compound	space group	case	method	result
TaCo4Ga3	I4/mmm	(100) surface, 4.1 Å film	PBEsol+SOC	density of states N(E) averaged over approximately E_F ± 0.2 eV 1.069 states/eV per atom; maximum site-projected spin moment 0.033 μ_B
Mg2TiAu3	P4/mmm	(101) surface, 12.1 Å film	TM	density of states N(E) averaged over approximately E_F ± 0.2 eV 0.579 states/eV per atom; spin polarization near the Fermi level 14.58 %; maximum site-projected spin moment 0.814 μ_B
Y8Sb3Te4	C2/m	sulfur replacing tellurium (site 3 of 3), 1 of 8 replaced	HSE	energy of substitution -1.12 eV
MoO2Cl2	Pmc21	sheet, 2 layers	HISS+SOC	calculated smallest direct gap 3.730 eV